Simulation summary

formula, space group, method, formation energy [eV/atom], expt.
trigonal Na5Y2Te4Cl3, P3m1, r2SCAN, -1.77, -
Cs3Lu2Cl9, P-3m1, r2SCAN, -2.52, -
AgAuTe4, P2/c, vdW-DF3-opt2, -0.06, -
hexagonal LiReO4, P6_3mc, r2SCAN+U, -2.08, LiReO4 (phase not stated): formation enthalpy = -1060.4 kJ/mol (298.15 K)